Simulation summary

Formula, Space group, Theory, D(EF) [per eV per atom]
Cu6Ag, Immm, DFT-r2SCAN, 0.30
Rh2AgB, R3m, DFT-r2SCAN, 0.49
CaLa5Mg4, P4/mmm, DFT-r2SCAN, 0.84
CaRh2Ga2B, P4/mmm, DFT-r2SCAN, 0.48
Mg2Ru5B4, Pbam, DFT-r2SCAN, 0.41
MnAu8Zn2, C2/m, DFT-r2SCAN, 0.24
Ba8Pd5Au, I-4, DFT-r2SCAN, 0.66
MnNi4Pd, F-43m, DFT-r2SCAN, 0.91
Ba2Zn2GeSi, P-6m2, DFT-r2SCAN, 0.19
Y2Ga3Sn, Pmm2, DFT-r2SCAN, 0.30
NiRhAs4, P21/c, DFT-r2SCAN, 0.37
Ti2TaZn, P4/mmm, DFT-r2SCAN, 0.64
MgHfIn2, P4/mmm, DFT-r2SCAN, 0.32
Zn4Ga4Al, I4/mmm, DFT-r2SCAN, 0.33
AgCoCr4Se8, F-43m, DFT-r2SCAN, 0.45
BaSrCuTe3, Cmcm, r2SCAN+rVV10, 0.52
ZrNiAs2, P4/nmm, DFT-r2SCAN, 0.32
CrRu3Ga2, P4/mmm, DFT-r2SCAN, 0.60
CdIrCl6, C2, r2SCAN+rVV10, 0.56
VAs, P-6m2, DFT-r2SCAN, 0.30
Li2Mg6Au, P-3m1, DFT-r2SCAN, 0.29
PdPt14Ge, Cmmm, DFT-r2SCAN, 1.01
La4As2PS, P2/m, r2SCAN+rVV10, 0.25
SrNi6Ga12, R-3m, DFT-r2SCAN, 0.26
ScZrAg, C2/m, DFT-r2SCAN, 0.62
MgCo2Al3, P4/mmm, DFT-r2SCAN, 0.33
Sr2NiPdAl4, Amm2, DFT-r2SCAN, 0.42
CsV2TeO8, P-3, DFT-r2SCAN, 0.34
Ta4VRu3, P4/mmm, DFT-r2SCAN, 0.50
Sc2Co2Ge, C2/c, DFT-r2SCAN, 0.39
ZrIrIn, P-62m, DFT-r2SCAN, 0.29
TiRu3Ga2, P4/mmm, DFT-r2SCAN, 0.65